Computed values

Task: estimate the HSE06-D3(BJ)//r²SCAN+rVV10 result for the reaction C4H11O3Si* + H* → Si(nBu)(OH)3 at a full inhibitor layer of butyltrihydroxysilane (bound by Si(nBu)(OH)3 + H* → SiC4H11O2* + H2O; 2.8 per nm²) on amorphous SiO2 surface with an OH density of 4.1 nm⁻² (surface cell area 1.45 nm²) (remark: r2SCAN+rVV10 missed its lab check on layers' densities and losses; a higher saddle may lie on the way; one patch of a glass that a learned potential made; the saddle covers only part of the step; the slab has a lower form).
Answer: energy barrier to reaction 1.88 eV

Task: estimate the r²SCAN+rVV10 result for the etch step (*Si)3SiF + H2O(g) → (*Si)3Si(OH) + HF(g) (H2O replacing F) on Si(111), with one F on each top Si atom (1.15 nm² cell) (remark: this method missed its lab check on barriers).
Answer: activation energy from the adsorbed state 0.92 eV, transition-state energy relative to the separated reactants 0.63 eV, reverse barrier from the adsorbed products 0.66 eV and effective barrier (largest energy rise from an earlier to a later state along the pathway, including desorption) 0.92 eV

Task: estimate the HSE06-D3(BJ)//r²SCAN+rVV10 result for the reaction H* + H* → H2(g) (recombinative desorption) at neighbouring atoms of two dimers in one row (Si-H and Si-H) on otherwise clean Si0.5Ge0.5(001) 2×1 surface (2.46 nm² supercell) (remark: r2SCAN+rVV10 missed its lab check on barriers; one random arrangement of the alloy).
Answer: ΔE‡ 1.95 eV and reverse barrier from the adsorbed products 0.29 eV

Q: What does HSE06-D3(BJ)//r²SCAN+rVV10 give for the reaction N-Hf(NMe2)3* + N2H4 → N-Hf(NMe2)2(NHNH2)* + HNMe2 (co-reactant's ligand exchange; following N-H* + Hf(NMe2)4 → N-Hf(NMe2)3* + HNMe2; the grafted Hf is bonded to one NH and one NH2 of the surface) on β-Si3N4(0001) with 6.0 NH2 and 6.0 NH per nm² (1.50 nm² cell) (remark: r2SCAN+rVV10 missed its lab check on barriers; a higher saddle may lie on the way)?
A: The activation energy from the adsorbed state is 1.24 eV, the transition-state energy relative to the separated reactants is 0.35 eV and the reverse barrier from the adsorbed products is 0.95 eV.

Task: estimate the r²SCAN+rVV10 result for the reaction ZrCl4 → ZrCl3* + Cl* on amorphous HfO2 surface with an OH density of 6.7 nm⁻² (surface cell area 1.19 nm²) (remark: this method missed its lab check on barriers; includes a surface proton's move; one patch of a glass that a learned potential made).
Answer: activation barrier from the adsorbed state 0.94 eV